Simulation summary

A phosphorus interstitial in CdSiP2 (cadmium silicon phosphide) (I-42d, no. 122) was studied in DFT-HSE06, where its (+2/+1) level relative to the valence band maximum equals 0.18 eV, its (+2/+1) level's depth below the conduction band minimum equals 1.83 eV, its (+1/0) level relative to the valence band maximum equals 0.92 eV, its (+1/0) level's depth below the conduction band minimum equals 1.09 eV, its (0/-1) level relative to the valence band maximum equals 1.42 eV and its (0/-1) level's depth below the conduction band minimum equals 0.59 eV.
Within DFT-HSE06, a bismuth-on-aluminum antisite defect in mullite-type Bi2Al4O9 (site 4e at 0 0 0.26) (remark: further charges may be stable) is found to have a (+2/0) level relative to the valence band maximum of 1.96 eV, a (+2/0) level's depth below the conduction band minimum of 2.14 eV, a (0/-1) level relative to the valence band maximum of 3.36 eV, a (0/-1) level's depth below the conduction band minimum of 0.73 eV, a (-1/-2) level relative to the valence band maximum of 3.86 eV and a (-1/-2) level's depth below the conduction band minimum of 0.24 eV.
Within DFT-HSE06, a substitutional phosphorus impurity at the silicon site in BaSiF6 (barium fluorosilicate) (R-3m, no. 166) is found to have a (+1/-1) level relative to the valence band maximum of 6.83 eV and a (+1/-1) level's depth below the conduction band minimum of 3.33 eV.
A vacancy on the silicon sublattice complexed with a substitutional phosphorus impurity at the silicon site in 4H-silicon carbide (P6_3mc, no. 186) was studied in DFT-r2SCAN (remark: P_Si–v_Si can rearrange into a lower defect), where its (0/-1) level relative to the valence band maximum equals 1.38 eV, its (-1/-2) level relative to the valence band maximum equals 1.96 eV and its (-2/-3) level relative to the valence band maximum equals 2.39 eV.
Si on B's site in BaB2Se4 (Cccm) was studied in r2SCAN+rVV10 with HSE06 band edges (remark: further charges may be stable), where its (+1/-1) level relative to the valence band maximum equals 2.21 eV and its (+1/-1) level's depth below the conduction band minimum equals 0.33 eV.
Within DFT-HSE06, a vacancy on the phosphorus sublattice in Ca3Al2P4 (C2/c, no. 15) (site 8f at 0.16 0.09 0.94) is found to have a (0/-1) level relative to the valence band maximum of 1.68 eV and a (0/-1) level's depth below the conduction band minimum of 0.25 eV.
Within DD-RSH-CAM, a substitutional silicon impurity at the gallium site in Cu3Ga3Te4Se2 (C2, no. 5) (site 4c at 0.12 1.0 0.86) is found to have a (+1/0) level relative to the valence band maximum of 1.45 eV, a (+1/0) level's depth below the conduction band minimum of 0.21 eV, a (0/-1) level relative to the valence band maximum of 1.55 eV and a (0/-1) level's depth below the conduction band minimum of 0.11 eV.
O vacancy in AlTaO4 (C2/m) (site 4i at 0.14 0 0.03) was studied in DD-RSH-CAM (remark: further charges may be stable), where its (+2/+1) level relative to the valence band maximum equals 5.19 eV, its (+2/+1) level's depth below the conduction band minimum equals 2.28 eV, its (+1/0) level relative to the valence band maximum equals 5.48 eV, its (+1/0) level's depth below the conduction band minimum equals 1.99 eV, its (0/-1) level relative to the valence band maximum equals 6.14 eV and its (0/-1) level's depth below the conduction band minimum equals 1.33 eV.
Within r2SCAN with HSE06 band edges, a substitutional lithium impurity at the magnesium site in ordered MgGe0.5Si0.5N2 (Pmn2_1, no. 31) (remark: further charges may be stable) is found to have a (0/-1) level relative to the valence band maximum of 1.13 eV and a (0/-1) level's depth below the conduction band minimum of 2.84 eV.
A substitutional lithium impurity at the zinc site in ordered Cd0.75Zn0.25Se (P-43m, no. 215) was studied in DD-RSH-CAM, where its (+1/-1) level relative to the valence band maximum equals 0.31 eV and its (+1/-1) level's depth below the conduction band minimum equals 1.90 eV.
Within DD-RSH-CAM, a hydrogen interstitial in BaSi2O5 (barium disilicate) (C2/c, no. 15) is found to have a (+1/-1) level relative to the valence band maximum of 6.40 eV and a (+1/-1) level's depth below the conduction band minimum of 2.73 eV.
Within DFT-r2SCAN, a substitutional magnesium impurity at the titanium site complexed with a substitutional gallium impurity at the titanium site in rutile (titania) (remark: sensitive to the host's soft mode; Ga_Ti–Mg_Ti(0) may not be converged) is found to have a (0/-3) level relative to the valence band maximum of -0.38 eV.
Within r2SCAN with HSE06 band edges, a substitutional lead impurity at the bismuth site in AgBi3O2(PO4)2 (P1, no. 1) (site 1a at 0.18 0.59 0.07) (remark: further charges may be stable) is found to have a (0/-1) level relative to the valence band maximum of 1.11 eV and a (0/-1) level's depth below the conduction band minimum of 2.61 eV.
Within PBE0, a substitutional lanthanum impurity at the hafnium site complexed with a substitutional barium impurity at the hafnium site in monoclinic hafnia (remark: the host may rearrange around Ba_Hf–La_Hf(-1)) is found to have a (-1/-3) level relative to the valence band maximum of 2.13 eV.
Within PBE0, a substitutional zinc impurity at the aluminum site complexed with a substitutional hafnium impurity at the aluminum site in w-aluminum nitride is found to have a (+1/0) level relative to the valence band maximum of 0.77 eV and a (0/-1) level relative to the valence band maximum of 5.76 eV.
A hydrogen interstitial in hafnium nickel tin half-Heusler was studied in DFT-HSE06, where its (+1/0) level relative to the valence band maximum equals 0.45 eV and its (+1/0) level's depth below the conduction band minimum equals 0.01 eV.
F on Se's site in Cd2TeSe (I-42d) was studied in DFT-HSE06, where its (+1/0) level relative to the valence band maximum equals 1.45 eV and its (+1/0) level's depth below the conduction band minimum equals 0.01 eV.
Within DFT-HSE06, N on O's site next to Si on Hf's site in HfSiO4 (I41/amd) is found to have a (+3/+1) level relative to the valence band maximum of 1.98 eV, a (+3/+1) level's depth below the conduction band minimum of 5.26 eV, a (+1/0) level relative to the valence band maximum of 2.45 eV, a (+1/0) level's depth below the conduction band minimum of 4.79 eV, a (0/-1) level relative to the valence band maximum of 2.50 eV and a (0/-1) level's depth below the conduction band minimum of 4.74 eV.
Interstitial Cu in wurtzite ZnO (P63mc) was studied in DFT-HSE06, where its (+2/+1) level relative to the valence band maximum equals 0.69 eV, its (+2/+1) level's depth below the conduction band minimum equals 1.84 eV and its (+1/0) level's depth below the conduction band minimum equals 0.03 eV.
Within r2SCAN+rVV10 with HSE06 band edges, Te vacancy in Zn3TeSe2 (Cc) is found to have a (+2/0) level relative to the valence band maximum of 1.03 eV and a (+2/0) level's depth below the conduction band minimum of 1.24 eV.
K on Ba's site in BaLa2ZnO5 (I4/mcm) was studied in DFT-HSE06 (remark: further charges may be stable), where its (+1/-1) level relative to the valence band maximum equals 0.41 eV and its (+1/-1) level's depth below the conduction band minimum equals 4.24 eV.
Al on Si's site in α-Si3N4 (P31c) (site 6c at 0.09 0.83 0.29) was studied in DD-RSH-CAM (remark: further charges may be stable), where its (0/-1) level relative to the valence band maximum equals 1.46 eV and its (0/-1) level's depth below the conduction band minimum equals 5.83 eV.
Within DFT-HSE06, a substitutional fluorine impurity at the oxygen site in In2Ti2O7 (C2/m, no. 12) (site 2c at 0 0 0.5) (remark: further charges may be stable) is found to have a (+1/0) level relative to the valence band maximum of 4.22 eV and a (+1/0) level's depth below the conduction band minimum of 0.65 eV.
A substitutional nitrogen impurity at the oxygen site in double perovskite Sr2DyNbO6 (site 4e at 0.35 0.23 0.05) was studied in DFT-HSE06 (remark: 4f levels left out), where its (+3/+2) level relative to the valence band maximum equals 1.44 eV and its (+3/+2) level's depth below the conduction band minimum equals 3.43 eV.